Formula & Symmetry & Functional & Result \\
\hline
Li2GeSiS4 & Pmn21 & HSE06 & theoretical least direct gap 2.86 eV; theoretical band gap with spin-orbit coupling 2.46 eV \\
sulvanite-type Cu3TaTe4 & - & HSE06 & theoretical least direct gap 2.25 eV; theoretical band gap with spin-orbit coupling 1.60 eV; theoretical least direct gap with spin-orbit coupling 2.24 eV \\